Calculations on tetragonal BaTiO3 [P4mm] (-1% biaxial strain in the (001) plane) with PBEsol yield an E_strain of 2.546 meV/atom and a mean in-plane normal stress in the tension-positive convention of -3.108 GPa.
With PBE, we obtain for V2WMoTe8 [#156] (ε_biax = -0.5% in the (0001) plane) a density of states within about 0.4 eV of the Fermi energy of 0.291 states/eV per atom, a spin polarization P close to the Fermi level of -17.57 % and a maximum local spin moment of 1.232 μB.